Relaxed structures from a DFT study of an adatom of Au on free-standing monolayer WSe2 (2H) under 2% biaxial compression

They can include metastable forms and reference structures, such as a clean host or a free molecule. Learned potentials proposed many of the starting structures, and made any amorphous part.

A slab (AuSe72W36, charge +2, net moment 1 μB), relaxed in r2SCAN+rVV10:
109
Lattice="19.3992 0 0 -9.6996 16.8002 0 0 0 19" pbc="T T F"
Se 0.006 1.87 6.847
Se 3.236 1.866 6.831
Se 6.466 1.867 6.825
Se 9.701 1.867 6.825
Se 12.931 1.866 6.831
Se 16.161 1.87 6.847
Se -1.616 4.664 6.836
Se 1.618 4.668 6.831
Se 4.851 4.667 6.827
Se 8.084 4.665 6.823
Se 11.316 4.667 6.827
Se 14.549 4.668 6.831
Se -3.234 7.464 6.834
Se 0.002 7.464 6.834
Se 3.234 7.466 6.825
Se 6.465 7.468 6.823
Se 9.702 7.468 6.822
Se 12.933 7.466 6.825
Se -4.848 10.268 6.828
Se -1.616 10.264 6.827
Se 1.616 10.268 6.828
Se 4.851 10.267 6.825
Se 8.084 10.266 6.827
Se 11.316 10.267 6.825
Se -6.469 13.067 6.834
Se -3.235 13.068 6.827
Se 0.003 13.068 6.827
Se 3.237 13.067 6.834
Se 6.466 13.066 6.831
Se 9.701 13.066 6.831
Se -8.085 15.868 6.836
Se -4.851 15.87 6.834
Se -1.616 15.865 6.829
Se 1.619 15.87 6.834
Se 4.853 15.868 6.836
Se 8.084 15.861 6.847
W 3.228 -0.002 8.528
W 6.47 0.004 8.52
W 9.697 0.004 8.52
W 12.939 -0.002 8.528
W -1.616 2.804 8.533
W 1.641 2.813 8.526
W 4.853 2.801 8.52
W 8.084 2.799 8.516
W 11.314 2.801 8.52
W 14.527 2.813 8.526
W -3.228 5.596 8.528
W -0.003 5.596 8.528
W 3.236 5.602 8.52
W 6.471 5.602 8.515
W 9.696 5.602 8.515
W 12.931 5.602 8.52
W -1.616 8.399 8.521
W 1.623 8.401 8.52
W 4.849 8.401 8.516
W 8.084 8.396 8.515
W 11.318 8.401 8.516
W 14.545 8.401 8.52
W -3.23 11.202 8.519
W -0.002 11.202 8.519
W 3.236 11.195 8.52
W 6.466 11.197 8.52
W 9.701 11.197 8.52
W 12.932 11.195 8.52
W -8.083 14.006 8.528
W -4.85 14 8.521
W -1.616 13.997 8.519
W 1.618 14 8.521
W 4.852 14.006 8.528
W 8.084 13.974 8.526
W -9.696 16.798 8.534
W 6.464 16.798 8.534
Se 0.004 1.869 10.211
Se 3.249 1.867 10.217
Se 6.471 1.869 10.211
Se 9.696 1.869 10.211
Se 12.919 1.867 10.217
Se 16.163 1.869 10.211
Se -1.616 4.675 10.225
Se 1.625 4.679 10.217
Se 4.857 4.671 10.208
Se 8.084 4.666 10.207
Se 11.31 4.671 10.208
Se 14.542 4.679 10.216
Se -3.236 7.472 10.212
Se 0.004 7.472 10.212
Se 3.237 7.469 10.211
Se 6.467 7.467 10.207
Se 9.7 7.467 10.206
Se 12.93 7.469 10.211
Se -4.847 10.268 10.21
Se -1.616 10.267 10.211
Se 1.615 10.268 10.21
Se 4.85 10.263 10.211
Se 8.084 10.259 10.208
Se 11.317 10.263 10.211
Se -6.463 13.061 10.212
Se -3.233 13.067 10.211
Se 0.001 13.067 10.211
Se 3.231 13.061 10.212
Se 6.46 13.054 10.216
Se 9.707 13.054 10.216
Se -8.076 15.863 10.226
Se -4.843 15.867 10.212
Se -1.616 15.864 10.21
Se 1.611 15.867 10.212
Se 4.844 15.863 10.225
Se 8.084 15.862 10.212
Au 17.783 0.956 12.178

A slab (AuSe72W36, charge +1), relaxed in r2SCAN+rVV10:
109
Lattice="19.3992 0 0 -9.6996 16.8002 0 0 0 19" pbc="T T F"
Se 3.237 1.867 6.835
Se 6.468 1.866 6.832
Se 9.699 1.866 6.833
Se 12.93 1.867 6.836
Se -1.617 4.666 6.841
Se 1.619 4.669 6.834
Se 4.851 4.667 6.831
Se 8.084 4.666 6.829
Se 11.316 4.666 6.832
Se 14.546 4.669 6.835
Se -3.234 7.465 6.838
Se 0 7.465 6.837
Se 3.234 7.468 6.831
Se 6.467 7.466 6.828
Se 9.7 7.466 6.829
Se 12.932 7.468 6.832
Se -4.85 10.267 6.835
Se -1.616 10.268 6.834
Se 1.617 10.268 6.834
Se 4.849 10.267 6.832
Se 8.083 10.266 6.832
Se 11.317 10.265 6.832
Se -6.468 13.067 6.839
Se -3.233 13.068 6.835
Se 0.002 13.069 6.835
Se 3.237 13.069 6.84
Se 6.467 13.063 6.837
Se 9.701 13.062 6.836
Se -8.083 15.866 6.844
Se -4.852 15.868 6.84
Se -1.615 15.867 6.836
Se 1.621 15.869 6.841
Se 4.853 15.867 6.845
Se 0.006 1.869 6.85
Se 16.163 1.869 6.85
Se 8.085 15.861 6.851
W 3.23 0.001 8.533
W 6.468 0.002 8.526
W 9.7 0.002 8.526
W 12.939 0.001 8.534
W 16.165 -0.001 8.538
W -1.615 2.804 8.537
W 1.64 2.812 8.527
W 4.855 2.801 8.524
W 8.084 2.801 8.521
W 11.313 2.801 8.525
W 14.528 2.812 8.528
W -3.232 5.597 8.531
W -0.002 5.598 8.53
W 3.237 5.604 8.523
W 6.468 5.6 8.519
W 9.699 5.6 8.519
W 12.93 5.604 8.524
W -1.617 8.402 8.524
W 1.619 8.4 8.523
W 4.851 8.399 8.52
W 8.083 8.398 8.519
W 11.315 8.399 8.521
W 14.547 8.4 8.524
W -3.233 11.201 8.524
W 0.001 11.201 8.524
W 3.235 11.199 8.525
W 6.465 11.195 8.525
W 9.701 11.194 8.525
W 12.932 11.198 8.525
W -8.084 14.001 8.533
W -4.848 13.999 8.526
W -1.616 14.001 8.525
W 1.617 14 8.527
W 4.854 14.003 8.534
W 8.085 13.975 8.53
W -9.695 16.798 8.538
Se 0.006 1.871 10.212
Se 3.249 1.869 10.219
Se 6.471 1.869 10.214
Se 9.696 1.869 10.215
Se 12.92 1.869 10.22
Se 16.163 1.872 10.212
Se -1.616 4.677 10.225
Se 1.626 4.679 10.217
Se 4.855 4.67 10.211
Se 8.083 4.668 10.21
Se 11.311 4.67 10.213
Se 14.541 4.679 10.218
Se -3.235 7.471 10.215
Se 0.002 7.472 10.214
Se 3.237 7.47 10.213
Se 6.467 7.465 10.209
Se 9.698 7.465 10.21
Se 12.929 7.47 10.214
Se -4.849 10.266 10.214
Se -1.616 10.268 10.214
Se 1.617 10.267 10.214
Se 4.849 10.262 10.214
Se 8.083 10.259 10.213
Se 11.318 10.261 10.214
Se -6.463 13.062 10.217
Se -3.231 13.066 10.215
Se 0 13.067 10.216
Se 3.232 13.063 10.217
Se 6.463 13.052 10.22
Se 9.706 13.052 10.22
Se -8.074 15.861 10.227
Se -4.845 15.866 10.217
Se -1.616 15.867 10.215
Se 1.614 15.867 10.217
Se 4.846 15.863 10.228
Se 8.085 15.861 10.213
Au 17.78 0.901 12.172

A slab (AuSe72W36, charge +1), relaxed in r2SCAN+rVV10:
109
Lattice="19.3992 0 0 -9.6996 16.8002 0 0 0 19" pbc="T T F"
Se 3.237 1.862 6.836
Se 6.468 1.86 6.833
Se 9.699 1.86 6.833
Se 12.929 1.862 6.837
Se -1.616 4.66 6.845
Se 1.62 4.664 6.837
Se 4.851 4.661 6.832
Se 8.084 4.661 6.83
Se 11.316 4.661 6.833
Se 14.547 4.664 6.837
Se -3.233 7.458 6.841
Se 0 7.458 6.84
Se 3.234 7.462 6.833
Se 6.467 7.461 6.83
Se 9.7 7.461 6.83
Se 12.933 7.462 6.833
Se -4.849 10.261 6.836
Se -1.616 10.26 6.836
Se 1.617 10.261 6.836
Se 4.849 10.26 6.833
Se 8.083 10.26 6.832
Se 11.318 10.26 6.833
Se -6.468 13.062 6.84
Se -3.233 13.061 6.836
Se 0.001 13.061 6.836
Se 3.236 13.062 6.84
Se 6.466 13.057 6.836
Se 9.701 13.057 6.836
Se -8.083 15.861 6.844
Se -4.851 15.862 6.84
Se -1.616 15.861 6.836
Se 1.619 15.862 6.84
Se 4.851 15.861 6.844
Se 0.005 1.863 6.851
Se 16.162 1.863 6.851
Se 8.083 15.856 6.851
W -1.616 2.797 8.538
W 1.639 2.807 8.529
W 4.855 2.795 8.525
W 8.083 2.796 8.522
W 11.311 2.795 8.525
W 14.528 2.807 8.53
W 0 5.591 8.534
W 3.237 5.598 8.525
W 6.468 5.595 8.52
W 9.699 5.595 8.521
W 12.93 5.598 8.526
W 16.167 5.591 8.534
W -1.616 8.395 8.527
W 1.619 8.394 8.526
W 4.852 8.393 8.522
W 8.083 8.392 8.52
W 11.315 8.393 8.522
W 14.547 8.394 8.526
W -3.233 11.194 8.526
W 0.001 11.194 8.526
W 3.235 11.192 8.526
W 6.465 11.189 8.525
W 9.702 11.189 8.525
W 12.932 11.192 8.526
W -4.848 13.994 8.527
W -1.616 13.994 8.526
W 1.616 13.994 8.527
W 4.853 13.997 8.533
W 8.083 13.968 8.529
W 11.314 13.997 8.533
W -9.696 16.793 8.537
W -6.469 16.795 8.533
W -3.232 16.796 8.526
W -0.001 16.796 8.526
W 3.237 16.795 8.534
W 6.464 16.793 8.538
Se 0.006 1.864 10.213
Se 3.249 1.863 10.219
Se 6.472 1.862 10.215
Se 9.695 1.862 10.215
Se 12.918 1.863 10.22
Se 16.161 1.864 10.214
Se -1.616 4.669 10.228
Se 1.627 4.672 10.22
Se 4.856 4.664 10.213
Se 8.083 4.662 10.211
Se 11.311 4.664 10.214
Se 14.54 4.672 10.22
Se -3.235 7.465 10.218
Se 0.003 7.465 10.218
Se 3.238 7.464 10.215
Se 6.468 7.46 10.211
Se 9.698 7.46 10.211
Se 12.929 7.464 10.215
Se -4.849 10.261 10.216
Se -1.616 10.262 10.217
Se 1.617 10.261 10.216
Se 4.849 10.256 10.215
Se 8.083 10.254 10.213
Se 11.318 10.256 10.215
Se 6.461 13.046 10.219
Se 9.706 13.046 10.219
Se -6.463 13.057 10.217
Se -3.232 13.06 10.216
Se -0.001 13.06 10.216
Se 3.231 13.057 10.217
Se -8.075 15.856 10.227
Se -4.845 15.86 10.217
Se -1.616 15.861 10.216
Se 1.612 15.86 10.217
Se 4.843 15.856 10.228
Se 8.084 15.854 10.212
Au 17.785 0.915 12.17

A slab (AuSe72W36, charge +1), relaxed in r2SCAN+rVV10:
109
Lattice="19.3992 0 0 -9.6996 16.8002 0 0 0 19" pbc="T T F"
Se 0.004 1.878 6.693
Se 3.235 1.867 6.7
Se 6.468 1.867 6.695
Se 9.699 1.867 6.696
Se 12.932 1.867 6.703
Se 16.161 1.878 6.693
Se -1.617 4.668 6.702
Se 1.619 4.671 6.697
Se 4.851 4.667 6.695
Se 8.083 4.667 6.696
Se 11.315 4.666 6.696
Se 14.547 4.67 6.698
Se -3.233 7.467 6.697
Se 0.001 7.467 6.696
Se 3.234 7.467 6.697
Se 6.467 7.466 6.697
Se 9.699 7.466 6.697
Se 12.932 7.466 6.697
Se -4.85 10.266 6.697
Se -1.616 10.266 6.697
Se 1.617 10.266 6.698
Se 4.848 10.263 6.699
Se 8.083 10.266 6.704
Se 11.318 10.262 6.699
Se -6.466 13.066 6.702
Se -3.232 13.066 6.697
Se 0 13.066 6.697
Se 3.233 13.066 6.704
Se 6.459 13.057 6.695
Se 9.707 13.057 6.694
Se -8.071 15.864 6.693
Se -4.845 15.866 6.697
Se -1.616 15.866 6.696
Se 1.612 15.866 6.698
Se 4.837 15.864 6.695
Se 8.083 15.867 6.726
W 0.042 0.024 8.387
W 6.469 0.002 8.386
W 9.698 0.002 8.387
W 16.125 0.024 8.387
W -1.617 2.799 8.391
W 1.618 2.808 8.389
W 4.853 2.801 8.386
W 8.083 2.8 8.385
W 11.313 2.801 8.388
W 14.549 2.808 8.391
W -3.236 5.602 8.388
W 0.003 5.602 8.388
W 3.236 5.601 8.386
W 6.467 5.599 8.386
W 9.699 5.599 8.387
W 12.93 5.6 8.388
W -4.85 8.4 8.387
W -1.616 8.4 8.387
W 1.617 8.4 8.387
W 4.851 8.397 8.388
W 8.083 8.397 8.389
W 11.316 8.397 8.388
W -6.466 11.196 8.389
W -3.233 11.2 8.387
W 0 11.2 8.387
W 3.233 11.196 8.39
W 6.46 11.195 8.393
W 9.707 11.195 8.392
W -8.084 14.001 8.392
W -4.846 14.001 8.388
W -1.616 14 8.387
W 1.614 14.001 8.39
W 4.851 14.001 8.394
W 8.084 13.952 8.388
W -6.458 16.796 8.39
W 3.225 16.796 8.392
Se 8.084 15.868 9.95
Se 0.008 1.883 10.083
Se 3.239 1.87 10.076
Se 6.469 1.868 10.076
Se 9.697 1.868 10.077
Se 12.927 1.87 10.078
Se 16.159 1.883 10.083
Se -1.616 4.673 10.077
Se 1.621 4.675 10.079
Se 4.852 4.667 10.077
Se 8.083 4.666 10.076
Se 11.314 4.668 10.078
Se 14.546 4.676 10.08
Se -3.233 7.469 10.078
Se 0 7.469 10.077
Se 3.233 7.466 10.077
Se 6.466 7.463 10.078
Se 9.7 7.463 10.078
Se 12.933 7.466 10.078
Se -4.847 10.265 10.078
Se -1.617 10.266 10.076
Se 1.614 10.265 10.078
Se 4.844 10.258 10.082
Se 8.084 10.26 10.079
Se 11.323 10.258 10.081
Se -6.46 13.063 10.078
Se -3.231 13.065 10.077
Se -0.002 13.065 10.078
Se 3.227 13.063 10.08
Se 6.457 13.053 10.085
Se 9.71 13.053 10.085
Se -8.064 15.865 10.083
Se -4.839 15.866 10.079
Se -1.617 15.866 10.077
Se 1.606 15.866 10.081
Se 4.833 15.866 10.084
Au 8.098 15.883 12.307

A slab (AuSe72W36, net moment 1 μB), relaxed in r2SCAN+rVV10:
109
Lattice="19.3992 0 0 -9.6996 16.8002 0 0 0 19" pbc="T T F"
Se 0.002 1.865 6.677
Se 3.235 1.867 6.676
Se 6.468 1.866 6.677
Se 9.7 1.866 6.678
Se 12.933 1.866 6.678
Se 16.165 1.869 6.673
Se -1.616 4.665 6.681
Se 1.617 4.666 6.68
Se 4.85 4.667 6.678
Se 8.083 4.666 6.678
Se 11.316 4.666 6.678
Se 14.549 4.668 6.678
Se -3.233 7.466 6.681
Se 0 7.466 6.681
Se 3.232 7.467 6.681
Se 6.465 7.466 6.679
Se 9.699 7.466 6.678
Se 12.934 7.466 6.679
Se -4.85 10.267 6.682
Se -1.616 10.266 6.683
Se 1.616 10.266 6.682
Se 4.849 10.266 6.682
Se 8.082 10.265 6.678
Se 11.319 10.265 6.678
Se -6.467 13.067 6.683
Se -3.233 13.065 6.682
Se 0.001 13.065 6.682
Se 3.235 13.066 6.683
Se 6.467 13.065 6.679
Se 9.703 13.065 6.678
Se -8.08 15.862 6.677
Se -4.846 15.864 6.677
Se -1.615 15.865 6.679
Se 1.615 15.865 6.679
Se 4.846 15.865 6.675
Se 8.085 15.865 6.682
W 0.01 -0.001 8.367
W 3.238 -0.001 8.362
W 6.468 -0.001 8.367
W 9.7 -0.001 8.368
W 12.931 -0.001 8.367
W 16.154 0.006 8.359
W 1.617 2.798 8.368
W 4.851 2.8 8.366
W 8.084 2.799 8.367
W 11.316 2.8 8.367
W 14.549 2.801 8.366
W 17.783 2.795 8.368
W -3.234 5.599 8.369
W 0.001 5.599 8.369
W 3.234 5.599 8.369
W 6.467 5.599 8.368
W 9.7 5.599 8.367
W 12.933 5.599 8.368
W -4.85 8.399 8.37
W -1.617 8.399 8.371
W 1.616 8.399 8.371
W 4.85 8.399 8.37
W 8.082 8.398 8.368
W 11.316 8.399 8.368
W -6.468 11.199 8.371
W -3.233 11.199 8.372
W 0 11.199 8.372
W 3.233 11.199 8.372
W 6.467 11.201 8.371
W 9.701 11.195 8.364
W -8.084 14 8.375
W -4.849 14 8.37
W -1.616 13.999 8.37
W 1.617 14 8.371
W 4.854 14 8.37
W 8.087 13.992 8.37
Se 8.091 15.862 10.037
Se 0.002 1.866 10.06
Se 3.236 1.865 10.055
Se 6.467 1.866 10.056
Se 9.7 1.867 10.057
Se 12.933 1.867 10.055
Se 16.164 1.868 10.056
Se -1.617 4.663 10.057
Se 1.617 4.665 10.058
Se 4.851 4.665 10.057
Se 8.084 4.665 10.056
Se 11.316 4.666 10.057
Se 14.548 4.666 10.057
Se -3.234 7.465 10.059
Se 0 7.465 10.06
Se 3.233 7.465 10.059
Se 6.467 7.465 10.058
Se 9.699 7.465 10.056
Se 12.932 7.465 10.058
Se -4.851 10.265 10.06
Se -1.617 10.265 10.061
Se 1.617 10.266 10.061
Se 4.851 10.266 10.06
Se 8.085 10.265 10.057
Se 11.315 10.264 10.058
Se -6.465 13.066 10.062
Se -3.233 13.067 10.06
Se 0.001 13.067 10.06
Se 3.235 13.068 10.059
Se 6.469 13.066 10.065
Se 9.7 13.061 10.063
Se -8.076 15.869 10.062
Se -4.848 15.868 10.057
Se -1.616 15.867 10.058
Se 1.616 15.867 10.059
Se 4.847 15.868 10.057
Au 9.048 15.36 12.327

A slab (AuSe72W36, net moment 1 μB), relaxed in r2SCAN+rVV10:
109
Lattice="19.3992 0 0 -9.6996 16.8002 0 0 0 19" pbc="T T F"
Se -0.002 1.865 6.745
Se 3.235 1.865 6.735
Se 6.468 1.865 6.736
Se 9.7 1.865 6.737
Se 12.932 1.865 6.736
Se 16.169 1.866 6.746
Se -1.617 4.662 6.745
Se 1.616 4.668 6.736
Se 4.849 4.666 6.735
Se 8.083 4.666 6.735
Se 11.317 4.666 6.737
Se 14.55 4.668 6.737
Se -3.232 7.463 6.742
Se -0.002 7.464 6.741
Se 3.232 7.467 6.736
Se 6.465 7.466 6.733
Se 9.7 7.466 6.734
Se 12.934 7.467 6.737
Se -4.849 10.266 6.739
Se -1.617 10.266 6.74
Se 1.615 10.267 6.738
Se 4.847 10.266 6.734
Se 8.083 10.266 6.733
Se 11.318 10.265 6.735
Se -6.466 13.068 6.739
Se -3.233 13.067 6.739
Se 0.001 13.067 6.74
Se 3.234 13.069 6.74
Se 6.464 13.066 6.733
Se 9.703 13.065 6.733
Se -8.086 15.868 6.743
Se -4.851 15.867 6.74
Se -1.616 15.866 6.739
Se 1.62 15.868 6.741
Se 4.855 15.869 6.744
Se 8.084 15.869 6.743
W -0.001 0 8.438
W 3.231 0.001 8.43
W 6.467 0 8.427
W 9.7 0 8.428
W 12.937 0.001 8.431
W 16.17 0 8.438
W -1.616 2.797 8.44
W 1.625 2.804 8.421
W 4.852 2.8 8.425
W 8.083 2.8 8.425
W 11.315 2.799 8.426
W 14.542 2.804 8.422
W -0.001 5.597 8.431
W 3.234 5.601 8.425
W 6.467 5.6 8.423
W 9.699 5.6 8.424
W 12.932 5.601 8.426
W 16.166 5.596 8.432
W -4.851 8.399 8.428
W -1.617 8.4 8.43
W 1.617 8.4 8.427
W 4.849 8.4 8.423
W 8.083 8.399 8.422
W 11.316 8.399 8.424
W -6.467 11.199 8.426
W -3.233 11.2 8.428
W 0 11.2 8.428
W 3.233 11.2 8.426
W 6.465 11.198 8.422
W 9.701 11.197 8.422
W -8.084 14 8.429
W -4.849 13.999 8.428
W -1.616 14 8.428
W 1.617 14 8.429
W 4.853 14.001 8.429
W 8.084 13.99 8.418
Se 0.002 1.866 10.126
Se 3.237 1.869 10.116
Se 6.467 1.867 10.116
Se 9.699 1.867 10.116
Se 12.931 1.869 10.118
Se 16.166 1.866 10.127
Se -1.617 4.667 10.127
Se 1.621 4.667 10.116
Se 4.851 4.667 10.113
Se 8.083 4.667 10.113
Se 11.315 4.667 10.114
Se 14.546 4.667 10.118
Se -3.234 7.466 10.118
Se 0.001 7.467 10.118
Se 3.234 7.467 10.115
Se 6.467 7.467 10.112
Se 9.698 7.466 10.113
Se 12.931 7.467 10.116
Se -4.85 10.266 10.116
Se -1.617 10.267 10.118
Se 1.617 10.266 10.116
Se 4.85 10.266 10.113
Se 8.083 10.265 10.111
Se 11.315 10.265 10.114
Se -6.467 13.065 10.116
Se -3.233 13.066 10.118
Se 0 13.067 10.118
Se 3.235 13.066 10.117
Se 6.469 13.062 10.114
Se 9.699 13.062 10.114
Se -8.081 15.864 10.124
Se -4.849 15.867 10.117
Se -1.616 15.867 10.117
Se 1.617 15.867 10.118
Se 4.851 15.865 10.125
Se 8.084 15.861 10.123
Au 17.778 0.919 12.267

A slab (AuSe72W36, net moment 1 μB), relaxed in r2SCAN+rVV10:
109
Lattice="19.3992 0 0 -9.6996 16.8002 0 0 0 19" pbc="T T F"
Se 0.001 1.863 6.729
Se 3.233 1.868 6.722
Se 6.466 1.866 6.721
Se 9.7 1.866 6.72
Se 12.933 1.866 6.721
Se 16.166 1.869 6.721
Se -1.615 4.664 6.728
Se 1.616 4.665 6.727
Se 4.849 4.668 6.722
Se 8.083 4.667 6.721
Se 11.317 4.667 6.72
Se 14.55 4.668 6.722
Se -3.232 7.467 6.726
Se 0.001 7.466 6.727
Se 3.233 7.467 6.726
Se 6.465 7.467 6.722
Se 9.7 7.467 6.721
Se 12.935 7.467 6.722
Se -4.85 10.268 6.727
Se -1.616 10.266 6.727
Se 1.617 10.266 6.727
Se 4.851 10.268 6.727
Se 8.081 10.266 6.722
Se 11.319 10.266 6.722
Se -6.47 13.068 6.731
Se -3.235 13.066 6.727
Se 0.001 13.065 6.726
Se 3.236 13.066 6.728
Se 6.47 13.068 6.729
Se 9.701 13.068 6.729
Se -8.084 15.864 6.729
Se -4.848 15.864 6.722
Se -1.616 15.865 6.722
Se 1.616 15.865 6.722
Se 4.847 15.865 6.721
Se 8.085 15.865 6.732
W 3.24 0.002 8.408
W 6.468 -0.001 8.411
W 9.7 0 8.411
W 12.93 0 8.411
W 16.156 0.006 8.406
W 1.616 2.797 8.417
W 4.851 2.801 8.411
W 8.083 2.8 8.409
W 11.316 2.8 8.409
W 14.548 2.802 8.411
W 17.783 2.796 8.417
W -3.233 5.599 8.414
W 0.001 5.599 8.416
W 3.234 5.599 8.414
W 6.467 5.6 8.411
W 9.7 5.599 8.409
W 12.933 5.6 8.411
W -4.849 8.399 8.414
W -1.616 8.399 8.416
W 1.617 8.4 8.416
W 4.851 8.399 8.414
W 8.082 8.399 8.411
W 11.317 8.399 8.411
W -6.467 11.2 8.417
W -3.233 11.2 8.416
W 0.001 11.199 8.416
W 3.234 11.2 8.416
W 6.469 11.201 8.417
W 9.701 11.193 8.408
W -8.085 14.001 8.425
W -4.851 14.001 8.417
W -1.616 14 8.414
W 1.617 14 8.414
W 4.853 14.001 8.417
W 8.087 13.998 8.423
W -9.696 16.798 8.423
Se 0.001 1.867 10.112
Se 3.237 1.866 10.102
Se 6.468 1.867 10.099
Se 9.7 1.867 10.099
Se 12.931 1.868 10.099
Se 16.162 1.868 10.103
Se -1.617 4.665 10.104
Se 1.618 4.666 10.104
Se 4.852 4.666 10.102
Se 8.084 4.666 10.099
Se 11.315 4.666 10.099
Se 14.548 4.667 10.102
Se -3.233 7.466 10.104
Se 0.001 7.466 10.105
Se 3.234 7.466 10.104
Se 6.468 7.465 10.102
Se 9.7 7.465 10.099
Se 12.932 7.465 10.101
Se -4.85 10.265 10.104
Se -1.616 10.266 10.105
Se 1.617 10.266 10.106
Se 4.851 10.266 10.104
Se 8.085 10.263 10.102
Se 11.316 10.263 10.102
Se -6.464 13.065 10.111
Se -3.232 13.067 10.104
Se 0.001 13.067 10.104
Se 3.234 13.068 10.104
Se 6.466 13.066 10.112
Se 9.7 13.061 10.112
Se -8.078 15.869 10.112
Se -4.847 15.869 10.102
Se -1.616 15.868 10.101
Se 1.615 15.868 10.102
Se 4.846 15.87 10.103
Se 8.087 15.864 10.106
Au 9.427 15.106 12.28

A slab (AuSe72W36, charge +1), relaxed in HSE06:
109
Lattice="19.3288 0 0 -9.6644 16.7392 0 0 0 19" pbc="T T F"
Se 0.006 1.863 6.834
Se 3.224 1.862 6.821
Se 6.444 1.86 6.815
Se 9.664 1.86 6.814
Se 12.884 1.862 6.82
Se 16.102 1.863 6.833
Se -1.61 4.65 6.826
Se 4.833 4.65 6.816
Se 11.275 4.65 6.816
Se 1.614 4.65 6.822
Se 8.054 4.65 6.813
Se 14.494 4.651 6.821
Se -3.221 7.437 6.821
Se 0.001 7.437 6.821
Se 3.223 7.44 6.816
Se 6.444 7.439 6.814
Se 9.664 7.439 6.813
Se 12.885 7.44 6.815
Se -4.832 10.229 6.816
Se -1.61 10.228 6.815
Se 1.612 10.228 6.816
Se 4.833 10.228 6.816
Se 8.054 10.229 6.816
Se 11.275 10.228 6.815
Se -6.445 13.02 6.82
Se -3.222 13.019 6.814
Se 0.001 13.019 6.814
Se 3.224 13.019 6.82
Se 6.444 13.016 6.822
Se 9.664 13.016 6.821
Se -8.053 15.809 6.824
Se -4.834 15.811 6.819
Se -1.61 15.809 6.815
Se 1.613 15.81 6.819
Se 4.833 15.809 6.825
Se 8.054 15.802 6.834
W 3.22 0 8.511
W 6.444 0.001 8.502
W 9.664 0.001 8.502
W 12.888 0 8.51
W -1.61 2.794 8.515
W 1.63 2.8 8.513
W 4.838 2.791 8.505
W 8.054 2.791 8.5
W 11.27 2.791 8.504
W 14.478 2.801 8.512
W -3.221 5.578 8.511
W 0 5.578 8.512
W 3.226 5.583 8.506
W 6.444 5.58 8.501
W 9.664 5.58 8.5
W 12.883 5.583 8.505
W -4.834 8.369 8.503
W -1.61 8.37 8.504
W 1.613 8.369 8.504
W 4.834 8.369 8.502
W 8.054 8.368 8.501
W 11.274 8.369 8.501
W -6.443 11.157 8.503
W -3.221 11.159 8.501
W 0 11.159 8.501
W 3.223 11.157 8.503
W 6.442 11.154 8.505
W 9.666 11.154 8.505
W -4.831 13.949 8.502
W -1.61 13.949 8.5
W 1.61 13.949 8.502
W 8.054 13.927 8.513
W -8.054 13.95 8.511
W 4.834 13.95 8.511
W -9.659 16.737 8.514
W 6.439 16.737 8.514
Se 0.002 1.86 10.188
Se 3.238 1.86 10.196
Se 6.449 1.86 10.189
Se 9.66 1.86 10.189
Se 12.87 1.86 10.195
Se 16.106 1.861 10.187
Se -1.611 4.66 10.2
Se 1.62 4.663 10.197
Se 4.838 4.652 10.191
Se 8.054 4.65 10.187
Se 11.27 4.652 10.19
Se 14.488 4.663 10.196
Se -3.223 7.445 10.192
Se 0.002 7.445 10.192
Se 3.225 7.444 10.191
Se 6.445 7.439 10.188
Se 9.664 7.439 10.187
Se 12.883 7.444 10.19
Se -4.831 10.23 10.188
Se -1.61 10.231 10.188
Se 1.61 10.23 10.189
Se 4.83 10.225 10.191
Se 8.054 10.223 10.191
Se 11.278 10.224 10.19
Se -6.438 13.015 10.191
Se -3.219 13.018 10.187
Se -0.001 13.018 10.187
Se 3.217 13.015 10.191
Se 6.436 13.005 10.196
Se 9.673 13.005 10.196
Se -8.043 15.803 10.199
Se -4.826 15.807 10.19
Se -1.61 15.808 10.187
Se 1.605 15.807 10.19
Se 4.823 15.804 10.199
Se 8.054 15.808 10.187
Au 17.719 0.917 12.187
